Simulation summary

Ca7Ga3N2 in Cmmm / r2SCAN / atomic volume 23 Å^3/atom
CdZnSeS in R3m, (11-20) surface / HSE06, as a correction to r2SCAN+rVV10 / HSE06 ionization potential 6.45 eV / EA (HSE06, most stable surface) 4.16 eV
Lu6MnIn5O18 in Cm, No. 8 / r2SCANh / atomic volume 13 Å^3/atom
Zr2TaB6 in P6/mmm / r2SCAN / ρ_calc 8.02 g/cm³ / ΔE vs. competing phases 9 meV/atom / density of states at the Fermi level 0.19 per eV per atom
AgIrS2 in R-3m, No. 166, (01-12) face / r2SCAN / surface energy per unit area 0.7 J m⁻²
CaTb3Mn4O12 in Pm, No. 6 / r2SCAN / atomic volume 11 Å^3/atom
AgBS2 in I-42d, As on S's site / r2SCAN, against HSE06's band edges / acceptor ionization energy ΔEA from the valence band edge 1.42 eV / depth ΔE of the deepest defect level from the closer of Ec and Ev 1.42 eV
ThRhSn in P-62m, No. 189, (11-21) face / RPBE / ΔE_H (RPBE) -0.51 eV / ΔE_S (RPBE) -2.28 eV / DFT-RPBE ΔΔE_ads(H − S) 1.77 eV
Ta16AgC8As7 in P-6m2 / r2SCAN / ρ_calc 13.20 g/cm³ / ΔE vs. competing phases 57 meV/atom / atomisation energy per atom 7.20 eV/atom / density of states at the Fermi level 0.31 per eV per atom
BaPdS2 in Cmcm, neutral Pd vacancy / r2SCAN+rVV10 / change in net magnetic moment per vacancy 0.00 Bohr magnetons
CsSmSiS4 in P2_12_12_1, No. 19 / r2SCAN+rVV10 (remark: 4f moments left out) / total magnetic moment per atom 0.0 μ_B/atom
K2GeAs2 in Ibam, No. 72 / QSGW with the vertex / Eg (QSGW with vertex corrections) 2.12 eV / minimum direct band gap from QSGW with vertex corrections 2.27 eV
half-Heusler LaPdBi, (100) face / r2SCAN (remark: on (100), next to La and Pd) / dissociative chemisorption energy of H2S with fragments on neighbouring sites at the r²SCAN level -0.83 eV
TiMn2Al5 in I4/mmm, No. 139, (114) face / r2SCAN / E_ads(H) from r2SCAN -0.62 eV / E_ads(S) from r2SCAN -1.98 eV / difference in adsorption energies (H minus S) at the r²SCAN level 1.36 eV
NbFeAl in Cmcm, No. 63 / BEEF-vdW / ρ_calc 6.70 g/cm³ / ΔE vs. competing phases 39 meV/atom / density of states at the Fermi level 1.07 per eV per atom
Fe3Ir in Fm-3m, No. 225 / r2SCAN / max. atomic moment 3.08 Bohr magnetons / spontaneous magnetization 2.19 T / spin polarization ratio at the Fermi energy (absolute value) 19 % / magnetic energy difference ΔE = E_other − EFM (lowest-energy other order) 178 meV per magnetic atom